Relaxed structures from a DFT study of Fe (Im-3m); in shear on (123) along [11-1]

They can include metastable forms, forms that only their symmetry keeps from distorting, and reference structures, such as a clean host or a free molecule. Many lattices were held, and may come from another functional.

The crystal (Fe, net moment 2.1 μB), relaxed in PBEsol with its shear strain held at 1.4% and its other strains free:
{"group": "P-1", "cell": {"a": 2.41, "b": 2.412, "c": 2.414, "alpha": 109.23, "beta": 108.98, "gamma": 109.96}, "sites": [["Fe", "1a", 0, 0, 0]]}

The crystal (Fe, net moment 2.1 μB), relaxed in PBEsol with its shear strain held at 3.5% and its other strains free:
{"group": "P-1", "cell": {"a": 2.404, "b": 2.409, "c": 2.413, "alpha": 108.91, "beta": 108.19, "gamma": 110.66}, "sites": [["Fe", "1a", 0, 0, 0]]}

The crystal (Fe, net moment 2.1 μB), relaxed in PBEsol with its shear strain held at 7% and its other strains free:
{"group": "P-1", "cell": {"a": 2.395, "b": 2.406, "c": 2.41, "alpha": 108.44, "beta": 106.78, "gamma": 111.73}, "sites": [["Fe", "1a", 0, 0, 0]]}

The crystal (Fe, net moment 2.1 μB), relaxed in PBEsol with its shear strain held at 10.5% and its other strains free:
{"group": "P-1", "cell": {"a": 2.389, "b": 2.403, "c": 2.404, "alpha": 108.0, "beta": 105.27, "gamma": 112.63}, "sites": [["Fe", "1a", 0, 0, 0]]}

The crystal (Fe, net moment 2.2 μB), relaxed in PBEsol with its shear strain held at 14% and its other strains free:
{"group": "P-1", "cell": {"a": 2.386, "b": 2.398, "c": 2.401, "alpha": 107.82, "beta": 113.29, "gamma": 103.54}, "sites": [["Fe", "1a", 0, 0, 0]]}

The crystal (Fe, net moment 2.2 μB), relaxed in PBEsol with its shear strain held at 17.5% and its other strains free:
{"group": "P-1", "cell": {"a": 2.385, "b": 2.39, "c": 2.401, "alpha": 107.91, "beta": 114.0, "gamma": 101.57}, "sites": [["Fe", "1a", 0, 0, 0]]}

The crystal (Fe, net moment 2.2 μB), relaxed in PBEsol with its shear strain held at 21% and its other strains free:
{"group": "P-1", "cell": {"a": 2.385, "b": 2.386, "c": 2.407, "alpha": 114.75, "beta": 108.7, "gamma": 99.06}, "sites": [["Fe", "1a", 0, 0, 0]]}

The crystal (Fe, net moment 2.2 μB), relaxed in PBEsol with its shear strain held at 24.5% and its other strains free:
{"group": "P-1", "cell": {"a": 2.383, "b": 2.386, "c": 2.429, "alpha": 115.58, "beta": 110.83, "gamma": 95.47}, "sites": [["Fe", "1a", 0, 0, 0]]}

The crystal (Fe, net moment 2.2 μB), relaxed in PBEsol with its shear strain held at 22.75% and its other strains free:
{"group": "P-1", "cell": {"a": 2.384, "b": 2.386, "c": 2.415, "alpha": 115.14, "beta": 109.51, "gamma": 97.47}, "sites": [["Fe", "1a", 0, 0, 0]]}

The crystal (Fe, net moment 2.2 μB), relaxed in PBEsol with its shear strain held at 21.88% and its other strains free:
{"group": "P-1", "cell": {"a": 2.384, "b": 2.386, "c": 2.41, "alpha": 114.95, "beta": 109.03, "gamma": 98.32}, "sites": [["Fe", "1a", 0, 0, 0]]}

The crystal (Fe, net moment 2.2 μB), relaxed in PBEsol with its shear strain held at 19.51% and its other strains free:
{"group": "P-1", "cell": {"a": 2.385, "b": 2.387, "c": 2.404, "alpha": 108.24, "beta": 114.42, "gamma": 100.22}, "sites": [["Fe", "1a", 0, 0, 0]]}

The crystal (Fe, net moment 2.6 μB), relaxed in r2SCAN with its shear strain held at 1.4% and its other strains free:
{"group": "P-1", "cell": {"a": 2.476, "b": 2.478, "c": 2.479, "alpha": 109.22, "beta": 108.97, "gamma": 110.06}, "sites": [["Fe", "1a", 0, 0, 0]]}

The crystal (Fe, net moment 2.6 μB), relaxed in r2SCAN with its shear strain held at 3.5% and its other strains free:
{"group": "P-1", "cell": {"a": 2.473, "b": 2.477, "c": 2.478, "alpha": 108.83, "beta": 108.21, "gamma": 110.98}, "sites": [["Fe", "1a", 0, 0, 0]]}

The crystal (Fe, net moment 2.6 μB), relaxed in r2SCAN with its shear strain held at 7% and its other strains free:
{"group": "P-1", "cell": {"a": 2.47, "b": 2.476, "c": 2.48, "alpha": 108.07, "beta": 112.68, "gamma": 106.96}, "sites": [["Fe", "1a", 0, 0, 0]]}

The crystal (Fe, net moment 2.7 μB), relaxed in r2SCAN with its shear strain held at 10.5% and its other strains free:
{"group": "P-1", "cell": {"a": 2.465, "b": 2.474, "c": 2.483, "alpha": 107.8, "beta": 113.91, "gamma": 105.34}, "sites": [["Fe", "1a", 0, 0, 0]]}

The crystal (Fe, net moment 2.7 μB), relaxed in r2SCAN with its shear strain held at 14% and its other strains free:
{"group": "P-1", "cell": {"a": 2.459, "b": 2.469, "c": 2.491, "alpha": 108.12, "beta": 114.92, "gamma": 103.21}, "sites": [["Fe", "1a", 0, 0, 0]]}

The crystal (Fe, net moment 2.7 μB), relaxed in r2SCAN with its shear strain held at 21% and its other strains free:
{"group": "P-1", "cell": {"a": 2.45, "b": 2.452, "c": 2.539, "alpha": 116.54, "beta": 111.52, "gamma": 96.44}, "sites": [["Fe", "1a", 0, 0, 0]]}

The crystal (Fe, net moment 2.7 μB), relaxed in r2SCAN with its shear strain held at 19.25% and its other strains free:
{"group": "P-1", "cell": {"a": 2.454, "b": 2.456, "c": 2.518, "alpha": 110.01, "beta": 116.19, "gamma": 98.72}, "sites": [["Fe", "1a", 0, 0, 0]]}

The crystal (Fe, net moment 2.7 μB), relaxed in r2SCAN with its shear strain held at 17.5% and its other strains free:
{"group": "P-1", "cell": {"a": 2.456, "b": 2.462, "c": 2.506, "alpha": 109.12, "beta": 115.81, "gamma": 100.46}, "sites": [["Fe", "1a", 0, 0, 0]]}

The crystal (Fe, net moment 2.2 μB), relaxed in RPBE with its shear strain held at 1.4% and its other strains free:
{"group": "P-1", "cell": {"a": 2.472, "b": 2.475, "c": 2.477, "alpha": 109.24, "beta": 108.98, "gamma": 109.91}, "sites": [["Fe", "1a", 0, 0, 0]]}

The crystal (Fe, net moment 2.2 μB), relaxed in RPBE with its shear strain held at 3.5% and its other strains free:
{"group": "P-1", "cell": {"a": 2.465, "b": 2.471, "c": 2.477, "alpha": 108.91, "beta": 108.22, "gamma": 110.5}, "sites": [["Fe", "1a", 0, 0, 0]]}

The crystal (Fe, net moment 2.3 μB), relaxed in RPBE with its shear strain held at 7% and its other strains free:
{"group": "P-1", "cell": {"a": 2.456, "b": 2.466, "c": 2.473, "alpha": 108.44, "beta": 106.8, "gamma": 111.34}, "sites": [["Fe", "1a", 0, 0, 0]]}

The crystal (Fe, net moment 2.3 μB), relaxed in RPBE with its shear strain held at 10.5% and its other strains free:
{"group": "P-1", "cell": {"a": 2.452, "b": 2.465, "c": 2.465, "alpha": 108.02, "beta": 105.24, "gamma": 112.19}, "sites": [["Fe", "1a", 0, 0, 0]]}

The crystal (Fe, net moment 2.3 μB), relaxed in RPBE with its shear strain held at 14% and its other strains free:
{"group": "P-1", "cell": {"a": 2.45, "b": 2.458, "c": 2.469, "alpha": 107.84, "beta": 113.06, "gamma": 103.45}, "sites": [["Fe", "1a", 0, 0, 0]]}

The crystal (Fe, net moment 2.4 μB), relaxed in RPBE with its shear strain held at 17.5% and its other strains free:
{"group": "P-1", "cell": {"a": 2.449, "b": 2.453, "c": 2.477, "alpha": 108.29, "beta": 113.95, "gamma": 101.18}, "sites": [["Fe", "1a", 0, 0, 0]]}

The crystal (Fe, net moment 2.4 μB), relaxed in RPBE with its shear strain held at 21% and its other strains free:
{"group": "P-1", "cell": {"a": 2.451, "b": 2.452, "c": 2.507, "alpha": 115.1, "beta": 109.99, "gamma": 97.87}, "sites": [["Fe", "1a", 0, 0, 0]]}

The crystal (Fe, net moment 2.4 μB), relaxed in RPBE with its shear strain held at 20.12% and its other strains free:
{"group": "P-1", "cell": {"a": 2.451, "b": 2.451, "c": 2.493, "alpha": 114.71, "beta": 109.31, "gamma": 98.92}, "sites": [["Fe", "1a", 0, 0, 0]]}

The crystal (Fe, net moment 2.4 μB), relaxed in RPBE with its shear strain held at 19.25% and its other strains free:
{"group": "P-1", "cell": {"a": 2.45, "b": 2.451, "c": 2.488, "alpha": 108.95, "beta": 114.46, "gamma": 99.69}, "sites": [["Fe", "1a", 0, 0, 0]]}
